crystal; symmetry; case; functional; remark; result; experiment
K₂GeBr₆; #225; -; PET-OMat-S (machine-learned potential); -; "shear modulus (Hill average) 4.54 GPa; Young's modulus (Hill average) 12.06 GPa; energy relative to the P4/mnc structure 5.55 meV/atom; Poisson's ratio (Hill average) 0.328; longitudinal speed of sound in a polycrystal 2.259 km/s; transverse speed of sound in a polycrystal 1.143 km/s"; -
RbMg₄LaAs₄; #10; -; MACE-MPA-0 (machine-learned potential); -; "shear modulus (Hill average) 29.12 GPa; Young's modulus (Hill average) 72.76 GPa"; -
ScSbSeTe₂; -; 2D sheet, +0.5% uniaxial strain along a shortest lattice vector; HSE; doubtful: the k-points may have missed a band edge, or a crossing of bands; computed band gap 1.28 eV; -
SiO₂; #180; +2% biaxial strain in the (11-20) plane; HSE06@PBE; -; computed band gap 7.37 eV; unstrained SiO2 (phase not stated): band gap = 9.0 eV (300 K)